Computed values

| Formula | Space group | Case | Method | Result |
|---|---|---|---|---|
| Ni3Sn-type LaAl3 | - | - | r²SCAN | Re εr at 633 nm wavelength -3.7; imaginary part of the dielectric function at 633 nm 31 |
| monoclinic NiSn(SO4)2 | C2/m | - | HSE | maximum absolute site-projected moment within Ni spheres 1.75 μ_B |
| orthorhombic Ca5Bi2Sb2 | Cmce | 121Sb Mössbauer spectroscopy | r2SCAN+rVV10 | antimony isomer shift referenced to InSb 0.69 mm/s; Sb Mössbauer quadrupole coupling constant e²qQ -19.34 mm/s; antimony electric field gradient (Vzz) 44.1 ×10²¹ V/m²; antimony electric field gradient (EFG) asymmetry parameter 0.07 |
| Sr2Ag3Ga2 | Cmcm | - | r²SCAN | bulk modulus K 49 GPa |
| triclinic GdRuO4 | P-1 | - | r²SCAN | NN Ru–O separation 1.87 Å; NN Gd–O separation 2.23 Å |
| orthorhombic Ag4Bi2O5 | Pnna | - | r2SCAN shifted to the HSE06 gap | refractive index in the long-wavelength limit 2.45; high-frequency dielectric constant ε∞ 5.99; refractive index n (λ = 589 nm) 2.61; birefringence in the long-wavelength limit 0.057; Δn(589 nm) 0.073; νd 11 |
| FeNiPt2 | I4/mmm | - | r²SCAN | total magnetic moment per atom 1.2 μB/atom |
| rhombohedral Cu2MgRh4S8 | R-3m | - | r²SCAN | average atomic basin volume of copper from Bader analysis 14.6 Å³; average atomic basin volume of magnesium from Bader analysis 5.4 Å³; average atomic basin volume of rhodium from Bader analysis 13.9 Å³; average atomic basin volume of sulfur from Bader analysis 19.7 Å³ |
| orthorhombic HoNiGa | Pnma | - | r²SCAN | plasma frequency ωp 3.52 eV; root-mean-square Fermi velocity 3.85 ×10⁵ m/s; ρλ 16.2 ×10⁻¹⁶ Ω m²; min. plasma freq. 2.80 eV; largest principal value of ωp 4.07 eV; ρλ product along the best axis 12.5 ×10⁻¹⁶ Ω m² |
| cubic VFeRu2 | Fm-3m | - | r²SCAN | ΔEf -0.2 eV atom⁻¹ |
| monoclinic Li4(OH)3Cl | P2_1/m | - | r²SCAN | DOS effective mass md* of the conduction band 0.61 m_e; effective density of states in the conduction band at 300 K 1.2e+19 cm^-3; ΔE to next CB 1.48 eV; effective mass (holes) 11 m_e; effective hole mass for density of states calculations 8.8 m_e; NV (300 K) 6.6e+20 cm^-3 |
| triclinic Bi6Zn3Fe4O24 | P-1 | - | r2SCAN+U | average volume per atom 14 Å^3/atom |